Computed values

Crystal  Space group  Functional  Remark  Result
cubic ZnRh2In  Fm-3m, cubic  MACE-MPA-0 (machine-learned potential)  without LO-TO splitting  ω_max(Γ) 185 1/cm
tetragonal MgHfN2  I41/amd, tetragonal  DFT (LDA)  -  mean atomic volume 10.7 Å3/atom